Calculated properties

In-Ga-Zn oxide (amorphous, 1:1:4 metal atomic ratio), O atom (neighbours Zn at 1.89 Å (which has 3 O), Zn at 2.05 Å (5 O), Zn at 2.06 Å (4 O), Zn at 2.15 Å (4 O); 2.86 Å from the defect) at an O vacancy (charge 0; the missing O was bonded to 4 Zn; nearest metals Zn at 1.7 Å, Zn at 1.8 Å, Zn at 2.0 Å, Zn at 2.1 Å and Zn at 2.8 Å), broadened by 1 eV, energy scale aligned to the experimental peak of ZnO; LAK with a full core hole on r²SCAN geometries (remark: not checked against measurements; a learned potential made the glass); O K-edge σ_abs at peak 1 of 4 1.00 Mb; cross section at the 2nd of 4 maxima in the O K-edge NEXAFS 0.73 Mb; maximum cross-section of the 3rd of 4 peaks in the O K-edge absorption spectrum 0.68 Mb; σ_abs at the 4th of 4 O K-edge maxima 0.45 Mb
In-Ga-Zn oxide (amorphous, 1:1:2 metal atomic ratio), O atom (neighbours Ga at 1.86 Å (which has 4 O), Zn at 2.09 Å (3 O), In at 2.12 Å (6 O), Zn at 2.13 Å (4 O); 3.5 Å from the defect) at an O vacancy (charge 0; the missing O was bonded to 3 In and 1 Zn; nearest metals In at 1.8 Å, Zn at 1.8 Å, In at 2.2 Å, In at 2.9 Å and Zn at 3.7 Å), broadened by 1 eV, energy scale aligned to the experimental peak of ZnO; LAK with a full core hole on r²SCAN geometries (remark: not checked against measurements; a learned potential made the glass); O K-edge σ_abs at peak 1 of 2 1.13 Mb; cross section at the 2nd of 2 maxima in the O K-edge NEXAFS 1.03 Mb
In-Ga-Zn oxide (amorphous, 5:1:6 metal atomic ratio), O atom (neighbours Zn at 1.92 Å (which has 4 O), Zn at 1.99 Å (4 O), Zn at 2.13 Å (5 O), In at 2.18 Å (6 O)), pristine, quenched model 2, 1 eV broadening, energies calibrated against the measured ZnO peak; r²SCAN with a full core hole (remark: not checked against measurements; a learned potential made the glass); O K-edge σ_abs at peak 1 of 3 1.34 Mb; cross section at the 2nd of 3 maxima in the O K-edge NEXAFS 0.72 Mb; maximum cross-section of the 3rd of 3 peaks in the O K-edge absorption spectrum 0.59 Mb
In-Ga-Zn oxide (amorphous, 4:2:3 metal atomic ratio), O atom (neighbours Ga at 1.84 Å (which has 4 O), Zn at 1.99 Å (4 O), In at 2.22 Å (6 O), In at 2.61 Å (5 O)), pristine, quenched model 2, 1 eV broadening, energies calibrated against the measured ZnO peak; r²SCAN with a full core hole (remark: not checked against measurements; a learned potential made the glass); O K-edge σ_abs at peak 1 of 2 1.19 Mb; cross section at the 2nd of 2 maxima in the O K-edge NEXAFS 1.13 Mb
In-Ga-Zn oxide (amorphous, 4:1:1 metal atomic ratio), O atom (neighbours Ga at 1.92 Å (which has 4 O), Ga at 1.96 Å (5 O), Zn at 1.99 Å (4 O), In at 2.27 Å (6 O)), pristine, quenched model 4, 1 eV broadening, energies calibrated against the measured ZnO peak; r²SCAN with half a core hole (remark: not checked against measurements; a learned potential made the glass); cross-section at the top of the only O K-edge NEXAFS peak 1.56 Mb
amorphous In-Ga-Zn oxide (In:Ga:Zn = 2:1:1), O atom (of a hydroxyl; neighbours In at 2.16 Å (which has 5 O), In at 2.22 Å (6 O); H at 0.980 Å; 0.98 Å from the defect) at interstitial H (charge +1; as a hydroxyl; nearest metals Zn at 2.5 Å, In at 2.6 Å, In at 2.7 Å, In at 2.9 Å and In at 3.2 Å), 1 eV broadening, energy scale calibrated to ZnO's measured peak; r²SCAN with a full core hole (remark: not checked against measurements; a learned potential made the glass); O K-edge σ_abs at peak 1 of 3 1.26 Mb; cross section at the 2nd of 3 maxima in the O K-edge NEXAFS 0.65 Mb; maximum cross-section of the 3rd of 3 peaks in the O K-edge absorption spectrum 0.38 Mb
amorphous In-Zn oxide (In:Zn = 1:3), O atom (neighbours Zn at 1.94 Å (which has 4 O), Zn at 1.96 Å (4 O), Zn at 1.99 Å (5 O), Zn at 2.32 Å (5 O)), defect-free, quenched sample 4, 1 eV broadening, energy scale calibrated to ZnO's measured peak; r²SCAN with half a core hole (remark: not checked against measurements; a learned potential made the glass); O K-edge σ_abs at peak 1 of 2 1.20 Mb; cross section at the 2nd of 2 maxima in the O K-edge NEXAFS 0.80 Mb
a-Ga2O3, O atom (neighbours Ga at 1.86 Å (which has 5 O), Ga at 1.90 Å (5 O), Ga at 1.91 Å (4 O)), pristine, quenched model 1, 1 eV broadening, energies calibrated against the measured ZnO peak; r²SCAN with half a core hole (remark: not checked against measurements; a learned potential made the glass); O K-edge σ_abs at peak 1 of 3 1.38 Mb; cross section at the 2nd of 3 maxima in the O K-edge NEXAFS 0.87 Mb; maximum cross-section of the 3rd of 3 peaks in the O K-edge absorption spectrum 1.06 Mb
low-density non-crystalline InGaZnO4 (mass density 4.75 g/cm³), O atom (neighbours In at 2.16 Å (which has 5 O), Zn at 2.18 Å (4 O), In at 2.24 Å (5 O), In at 2.26 Å (6 O)), defect-free melt-quenched model 1, after rearrangement to a lower-energy configuration, 1 eV broadening, energies calibrated against the measured peak of ZnO; r²SCAN with a full core hole (remark: not checked against measurements; a learned potential made the glass); O K-edge σ_abs at peak 1 of 3 0.99 Mb; cross section at the 2nd of 3 maxima in the O K-edge NEXAFS 0.98 Mb; maximum cross-section of the 3rd of 3 peaks in the O K-edge absorption spectrum 0.39 Mb
In-Ga-Zn oxide (amorphous, 1:3:2 metal atomic ratio), O atom (neighbours Ga at 1.93 Å (which has 4 O), Ga at 1.96 Å (3 O), Ga at 2.01 Å (4 O), In at 2.41 Å (5 O); 2.36 Å from the defect) at an O vacancy (charge 0; the missing O was bonded to 3 Ga; nearest metals Ga at 1.4 Å, Ga at 1.7 Å, Ga at 2.1 Å, Ga at 3.5 Å and Ga at 3.5 Å), broadened by 1 eV, energy scale aligned to the experimental peak of ZnO; r²SCAN with half a core hole (remark: not checked against measurements; a learned potential made the glass); O K-edge σ_abs at peak 1 of 4 1.26 Mb; cross section at the 2nd of 4 maxima in the O K-edge NEXAFS 1.08 Mb; maximum cross-section of the 3rd of 4 peaks in the O K-edge absorption spectrum 1.00 Mb; σ_abs at the 4th of 4 O K-edge maxima 0.46 Mb
amorphous In-Ga-Zn oxide (In:Ga:Zn = 1:2:1), O atom (of a hydroxyl; neighbours Zn at 1.92 Å (which has 4 O), Zn at 1.99 Å (5 O); H at 0.964 Å; 0.96 Å from the defect) at interstitial H (charge +1; as a hydroxyl; nearest metals Zn at 2.4 Å, Zn at 2.5 Å, Zn at 2.7 Å, Ga at 3.1 Å and Ga at 3.1 Å), 1 eV broadening, energy scale calibrated to ZnO's measured peak; LAK with a full core hole on r²SCAN geometries (remark: not checked against measurements; a learned potential made the glass); O K-edge σ_abs at peak 1 of 2 1.18 Mb; cross section at the 2nd of 2 maxima in the O K-edge NEXAFS 0.68 Mb
amorphous In-Ga-Zn oxide (In:Ga:Zn = 10:1:1), O atom (neighbours In at 2.16 Å (which has 5 O), In at 2.16 Å (6 O), In at 2.19 Å (5 O), In at 2.29 Å (5 O)), defect-free, quenched sample 3, 1 eV broadening, energy scale calibrated to ZnO's measured peak; r²SCAN with a full core hole (remark: not checked against measurements; a learned potential made the glass); O K-edge σ_abs at peak 1 of 2 0.90 Mb; cross section at the 2nd of 2 maxima in the O K-edge NEXAFS 1.08 Mb